Task: estimate the GFN1-xTB (tight binding) result for monoclinic ordered WS0.75Se1.25 in Cm, #8 (-0.75% biaxial strain in the (100) plane).
Answer: computed smallest direct gap 1.576 eV

Q: What does PBE give for CoPd in P-6m2?
A: The magnetic moment is 1.14 μB per atom.
When CoPd (phase not stated) is measured, the saturation moment per atom is 1.16 μB.